First-principles data

With the study of adsorption in HSE06+D4 (starting from r2SCAN's structures), we obtain for the (101) face of Si2BP in I-42d an O* adsorption energy ΔE_ads (hybrid DFT, HSE06+D4) of -2.11 eV.

With the study of adsorption in HSE06+D4 (starting from r2SCAN+rVV10's structures), we obtain for the (100) face of ordered In0.75Al0.25Sb in P-43m an O* adsorption energy ΔE_ads (hybrid DFT, HSE06+D4) of 0.24 eV, a S* adsorption energy ΔE_ads (hybrid DFT, HSE06+D4) of -0.20 eV and a HSE06-D4 adsorption energy of O relative to that of S of 0.438 eV.

With the study of adsorption in HSE06+D4 (starting from r2SCAN's structures), we obtain for the (001) face of ScHfSi2 in Amm2 an O* adsorption energy ΔE_ads (hybrid DFT, HSE06+D4) of -1.68 eV.

With the study of adsorption in HSE06+D4 (starting from r2SCAN's structures), we obtain for the (210) face of Ta2Ge in Pnma an O* adsorption energy ΔE_ads (hybrid DFT, HSE06+D4) of -2.54 eV.

Calculations on the (100) face of SrSiN2 in P21/c with the study of adsorption in HSE06+D4 (starting from r2SCAN's structures) yield an O* adsorption energy ΔE_ads (hybrid DFT, HSE06+D4) of 1.36 eV, a S* adsorption energy ΔE_ads (hybrid DFT, HSE06+D4) of -0.69 eV and a HSE06-D4 adsorption energy of O relative to that of S of 2.056 eV.

With the study of adsorption in HSE06+D4 (starting from r2SCAN's structures), we obtain for the (102) face of HgBeTe2 in I-42d an O* adsorption energy ΔE_ads (hybrid DFT, HSE06+D4) of 0.62 eV, a S* adsorption energy ΔE_ads (hybrid DFT, HSE06+D4) of 0.16 eV and a HSE06-D4 adsorption energy of O relative to that of S of 0.459 eV.

Calculations on the (100) face of TlAgTe in Pnma with the study of adsorption in HSE06+D4 (starting from r2SCAN's structures) yield an O* adsorption energy ΔE_ads (hybrid DFT, HSE06+D4) of 2.06 eV, a S* adsorption energy ΔE_ads (hybrid DFT, HSE06+D4) of 0.53 eV and a HSE06-D4 adsorption energy of O relative to that of S of 1.529 eV.

With the study of adsorption in HSE06+D4 (starting from r2SCAN's structures), we obtain for the (11-20) face of MgTa2N3 in P63/mcm an O* adsorption energy ΔE_ads (hybrid DFT, HSE06+D4) of -2.90 eV.

Calculations on the (010) face of FeB2 in Pnma with the study of adsorption in HSE06+D4 (starting from r2SCAN's structures) yield an O* adsorption energy ΔE_ads (hybrid DFT, HSE06+D4) of -0.88 eV, a S* adsorption energy ΔE_ads (hybrid DFT, HSE06+D4) of -2.49 eV and a HSE06-D4 adsorption energy of O relative to that of S of 1.618 eV.

Calculations on the (110) face of Zr3Ge in P42/n with the study of adsorption in HSE06+D4 (starting from r2SCAN's structures) yield an O* adsorption energy ΔE_ads (hybrid DFT, HSE06+D4) of -2.63 eV.

Calculations on the (0001) face of Hf4AlC3 in P63/mmc with the study of adsorption in HSE06+D4 (starting from r2SCAN's structures) yield an O* adsorption energy ΔE_ads (hybrid DFT, HSE06+D4) of -3.71 eV.

Calculations on the (110) face of Ga2Te2S in Imm2 with the study of adsorption in HSE06+D4 (starting from r2SCAN+rVV10's structures) yield an O* adsorption energy ΔE_ads (hybrid DFT, HSE06+D4) of 1.51 eV, a S* adsorption energy ΔE_ads (hybrid DFT, HSE06+D4) of 0.05 eV and a HSE06-D4 adsorption energy of O relative to that of S of 1.456 eV.

Calculations on the (102) face of ordered Cd0.75Zn0.25Te in I-42m with the study of adsorption in HSE06+D4 (starting from r2SCAN+rVV10's structures) yield an O* adsorption energy ΔE_ads (hybrid DFT, HSE06+D4) of 2.00 eV, a S* adsorption energy ΔE_ads (hybrid DFT, HSE06+D4) of 0.57 eV and a HSE06-D4 adsorption energy of O relative to that of S of 1.438 eV.

With the study of adsorption in HSE06+D4 (starting from r2SCAN's structures), we obtain for the (10-10) face of Sr3AsP2 in P-62m an O* adsorption energy ΔE_ads (hybrid DFT, HSE06+D4) of -0.50 eV, a S* adsorption energy ΔE_ads (hybrid DFT, HSE06+D4) of -1.79 eV and a HSE06-D4 adsorption energy of O relative to that of S of 1.288 eV.

Calculations on the (0001) face of ordered V2In0.5Ga0.5C in P-6m2 with the study of adsorption in HSE06+D4 (starting from r2SCAN's structures) yield an O* adsorption energy ΔE_ads (hybrid DFT, HSE06+D4) of -2.66 eV.

Calculations on the (110) face of TiTa8 in I4/mmm with the study of adsorption in HSE06+D4 (starting from r2SCAN's structures) yield an O* adsorption energy ΔE_ads (hybrid DFT, HSE06+D4) of -3.13 eV.